Simulation summary

Within r²SCAN, ZrNbO4 in P21/c, No. 14 is found to have a mean Bader charge (Zr) of 2.69 e, a mean Bader charge (Nb) of 2.55 e and a mean Bader charge (O) of -1.31 e.

Within r²SCAN+rVV10, C34H20CaO8 in P-1 is found to have a mean Bader charge (Ca) of 1.68 e, a mean Bader charge (H) of 0.12 e, a mean Bader charge (C) of 0.18 e and a mean Bader charge (O) of -1.28 e.

Within r²SCAN, SrLaPt in P4/mmm is found to have a mean Bader charge (Sr) of 1.10 e, a mean Bader charge (La) of 0.97 e and a mean Bader charge (Pt) of -2.07 e.

Within r²SCAN, Nb4InSiC2 in P-6m2, No. 187 is found to have a mean Bader charge (Nb) of 1.29 e, a mean Bader charge (In) of -0.53 e, a mean Bader charge (Si) of -0.91 e and a mean Bader charge (C) of -1.86 e.

Within r²SCAN, La3Pd2Ga9 in Immm is found to have a mean Bader charge (La) of 1.41 e, a mean Bader charge (Pd) of -0.79 e and a mean Bader charge (Ga) of -0.30 e.

Within r²SCAN, AcFeCoB2 in I-4m2 is found to have a mean Bader charge (Ac) of 1.64 e, a mean Bader charge (Fe) of 0.02 e, a mean Bader charge (Co) of -0.18 e and a mean Bader charge (B) of -0.74 e.

C8H13Br2NO4 in P21, No. 4 was studied in r²SCAN+rVV10, where its mean Bader charge (C) equals 0.28 e, its mean Bader charge (H) equals 0.07 e, its mean Bader charge (O) equals -0.81 e, its mean Bader charge (N) equals 0.47 e and its mean Bader charge (Br) equals -0.16 e.

Ca2LaMn3O9 in Pnma was studied in r²SCAN+U, where its mean Bader charge (Ca) equals 1.61 e, its mean Bader charge (La) equals 2.16 e, its mean Bader charge (Mn) equals 1.94 e and its mean Bader charge (O) equals -1.24 e.

Within r²SCAN+U, KCuHfF7 in Cmcm, No. 63 is found to have a mean Bader charge (K) of 0.92 e, a mean Bader charge (Cu) of 1.47 e, a mean Bader charge (Hf) of 2.92 e and a mean Bader charge (F) of -0.76 e.

V6ZnAl5 in Immm, No. 71 was studied in r²SCAN, where its mean Bader charge (V) equals 0.29 e, its mean Bader charge (Zn) equals -1.01 e and its mean Bader charge (Al) equals -0.14 e.

Within r²SCAN, L21 NdAg2In is found to have a mean Bader charge (Nd) of 1.47 e, a mean Bader charge (Ag) of -0.67 e and a mean Bader charge (In) of -0.13 e.

Within r²SCAN, Pd3AuSb6Te2 in R-3, No. 148 is found to have a mean Bader charge (Pd) of -0.39 e, a mean Bader charge (Au) of -0.70 e, a mean Bader charge (Sb) of 0.28 e and a mean Bader charge (Te) of 0.09 e.

CaNb6Sn6 in P6/mmm, No. 191 was studied in r²SCAN, where its mean Bader charge (Ca) equals 1.32 e, its mean Bader charge (Nb) equals 0.50 e and its mean Bader charge (Sn) equals -0.72 e.

Within r²SCAN, Sr2PdZnAl6 in R-3, No. 148 is found to have a mean Bader charge (Sr) of 1.32 e, a mean Bader charge (Pd) of -3.32 e, a mean Bader charge (Zn) of -1.04 e and a mean Bader charge (Al) of 0.29 e.

Ba2Cu2SbAs in P-6m2, No. 187 was studied in r²SCAN+rVV10, where its mean Bader charge (Ba) equals 1.29 e, its mean Bader charge (Cu) equals -0.16 e, its mean Bader charge (Sb) equals -1.02 e and its mean Bader charge (As) equals -1.25 e.

CsRbMgSn in Amm2, No. 38 was studied in r²SCAN, where its mean Bader charge (Cs) equals 0.64 e, its mean Bader charge (Rb) equals 0.71 e, its mean Bader charge (Mg) equals 1.05 e and its mean Bader charge (Sn) equals -2.41 e.